DFT results

Cs3P7 (R3) by HSEsol => calculated band gap 1.99 eV